DFT results

compound	symmetry	functional	result
tetragonal Ni2CoTi	P4/mmm	DFT-r2SCAN	reflectance at a wavelength of 450 nm 65 %; reflectance at a wavelength of 550 nm 70 %; reflectance at a wavelength of 633 nm 69 %; reflectance at a wavelength of 650 nm 69 %
YPdPtAl	P-3m1	DFT-r2SCAN	DOS at the Fermi level (SOC included) 0.51 per eV per atom
hexagonal Cr3Mg2O8	P6_3mc	r2SCAN+U	site-resolved magnetic moment (Cr) 1.78 Bohr magnetons
triclinic Li2Fr2SiO4	P-1	DFT-r2SCAN	r²SCAN energy gap without spin-orbit interaction 3.86 eV